Calculated properties

InNiO2 (C2/m) was studied in HSE06, where its net magnetization equals 0.3 μB per atom.

In the lab, unstrained VPt3 (Cu3Au type, Pm-3m) shows a saturation moment per atom of 0.0253 μB (atomically ordered). Within r²SCAN+rVV10, VPt3 (Pm-3m) ([001] axis strained uniaxially by -1.5%) is found to have a net magnetization of 0.3 μB per atom.

NiMnCr4Se8 (F-43m) was studied in HSE06 (remark: doubtful), where its net magnetization equals 1.1 μB per atom.

MnPbF6 (P-1) (on the lattice of MnSnF6) was studied in r2SCAN, where its net magnetization equals 0.0 μB per atom.

Within vdW-DF-C09, PbCrF6 (R-3) (using the CaCrF6 cell parameters) is found to have a net magnetization of 0.2 μB per atom.

Zr6Cr3IrPt2 (Cmmm) was studied in BLYP, where its net magnetization equals 0.2 μB per atom.

Within LDA, Pt3Ni2Au (P4/mmm) (under 5 GPa) is found to have a net magnetization of 0.2 μB per atom.

ScFeO3 (Amm2) (on the lattice of TiFeO3) was studied in HSE06, where its net magnetization equals 1.0 μB per atom.